Computed values

Formula & Space group & System & Theory & Remark & Result \\
\hline
monoclinic InGaZnO4 (IGZO) & P2/m & tungsten-on-gallium substitution, Ga and Zn ordered in rows, charge +1, spin 1, about Cs symmetry, nucleus: Zn with 4 O at 1.95 to 2.03 Å, 3.24 Å from the atom with the most spin, mean of 2 alike & PBEsol on HSE06 geometries & - & Voronoi spin population of the atom 0.008 electrons \\
monoclinic HfO2 & P21/c & C on O's site next to W on Hf's site, charge -1, spin 1/2, on the O site with 4 Hf at a mean 2.20 Å, about C1 symmetry, nucleus: Hf with 6 O at 2.04 to 2.27 Å and 1 C at 2.26 Å, 3.24 Å from the atom with the most spin & r2SCAN on HSE06 geometries & - & Voronoi spin population of the atom -0.007 electrons \\
4H-silicon carbide & - & niobium-on-silicon substitution, 4H polytype, charge -1, spin 1, on the quasi-cubic site of Si, about C3v symmetry, nucleus: Si with 4 C at 1.83 to 1.90 Å, 3.13 Å from the atom with the most spin, mean of 6 alike & r2SCAN on HSE06 geometries & - & Voronoi spin population of the atom 0.020 electrons \\
wurtzite gallium nitride & - & scandium-on-gallium substitution paired with a manganese-on-gallium substitution, charge 0, spin 2, about Cs symmetry, nucleus: Mn with 4 N at 1.92 to 2.04 Å, part of the defect and with the most spin & DD-PBE0 on HSE06 geometries & - & Voronoi spin population of the atom 3.733 electrons \\
monoclinic zirconia & - & oxygen-site vacancy paired with a titanium-on-zirconium substitution, charge 0, spin 1, on the O site with 3 Zr at a mean 2.09 Å, about C1 symmetry, nucleus: Ti with 6 O at 2.04 to 2.28 Å, part of the defect and with the most spin & DD-PBE0 on HSE06 geometries & - & Voronoi spin population of the atom 1.244 electrons \\
alpha-quartz SiO2 & P3221 & Ga on Si's site next to P on Si's site, charge +1, spin 1/2, about C1 symmetry, nucleus: Si with 4 O at 1.59 to 1.69 Å, 1.69 Å from the atom with the most spin & PBEsol on HSE06 geometries & HSE06, which gave the structure, may spread the hole too far & Voronoi spin population of the atom -0.009 electrons \\
β-silicon nitride & - & bismuth-on-silicon substitution, charge 0, spin 1/2, about Cs symmetry, nucleus: Si with 4 N at 1.69 to 1.76 Å, 1.69 Å from the atom with the most spin, mean of 2 alike & DFT-HSE06 & this charge is never the stable one & Voronoi spin population of the atom 0.003 electrons; s contribution to the site's PAW-sphere spin magnetisation -0.001 electrons; integrated d spin density inside the atomic PAW sphere 0.002 electrons \\
A-lanthanum oxide & - & zirconium-on-lanthanum substitution paired with a hafnium-on-lanthanum substitution, charge +1, spin 1/2, about Cs symmetry, nucleus: La with 7 O at 2.38 to 2.89 Å, 3.49 Å from the atom with the most spin, mean of 2 alike & DD-PBE0 on HSE06 geometries & this charge is never the stable one & Voronoi spin population of the atom 0.099 electrons \\
3C-gallium phosphide & - & hydrogen interstitial paired with a tellurium-on-phosphorus substitution, charge +1, spin 1/2, about Cs symmetry, nucleus: P with 4 Ga at 2.36 Å, 2.36 Å from the atom with the most spin & PBEsol on HSE06 geometries & this charge is never the stable one & Voronoi spin population of the atom 0.040 electrons \\
zinc-blende indium phosphide & F-43m & indium-site vacancy paired with an oxygen-on-phosphorus substitution, charge -1, spin 1/2, about Cs symmetry, nucleus: P with 4 In at 2.56 to 2.57 Å, 4.05 Å from the atom with the most spin & PBEsol on HSE06 geometries & - & Voronoi spin population of the atom 0.044 electrons \\
HfZrO4 (HZO) & Pc & platinum-on-hafnium substitution, polar orthorhombic phase, Hf and Zr in alternate (001) planes, charge -3, spin 1/2, about C1 symmetry, nucleus: Zr with 7 O at 2.02 to 2.33 Å and 1 Pt at 2.77 Å, 2.77 Å from the atom with the most spin & PBEsol on HSE06 geometries & this charge is never the stable one & Voronoi spin population of the atom 0.009 electrons \\
c-silicon & - & nickel interstitial paired with substitutional tin, charge +1, spin 1/2, about Cs symmetry, nucleus: Ni with 5 Si at 2.26 to 2.38 Å and 1 Sn at 2.52 Å, part of the defect and with the most spin & DD-PBE0 on HSE06 geometries & sensitive to the k-mesh & Voronoi spin population of the atom 0.167 electrons \\
monoclinic gallium oxide & - & zinc-on-gallium substitution paired with a hafnium-on-gallium substitution, charge +1, spin 1/2, on the Ga site with 4 O at a mean 1.84 Å and the Ga site with 6 O at a mean 2.00 Å, about C1 symmetry, nucleus: Ga with 6 O at 1.92 to 2.06 Å, 2.02 Å from the atom with the most spin & DD-PBE0 on HSE06 geometries & - & Voronoi spin population of the atom -0.005 electrons \\
α-alumina & R-3c & germanium-on-aluminum substitution paired with a fluorine-on-oxygen substitution, charge +1, spin 1/2, about C1 symmetry, nucleus: O with 3 Al at 1.86 to 1.96 Å and 1 Ge at 1.91 Å, 1.91 Å from the atom with the most spin & r2SCAN on HSE06 geometries & this charge is never the stable one & Voronoi spin population of the atom 0.117 electrons \\
zircon (ZrSiO4) & - & silicon–oxygen divacancy, charge -1, spin 1/2, about C1 symmetry, nucleus: Si with 4 O at 1.62 to 1.63 Å, 3.74 Å from the atom with the most spin & r2SCAN on HSE06 geometries & this charge is never the stable one & Voronoi spin population of the atom 0.010 electrons \\
α-germanium & - & substitutional chromium, at the measured lattice, charge 0, spin 1, about Td symmetry, nucleus: Ge with 4 Ge at 2.45 Å, 7.97 Å from the atom with the most spin, mean of 12 alike & PBEsol on HSE06 geometries & may be spin-contaminated & Voronoi spin population of the atom -0.007 electrons \\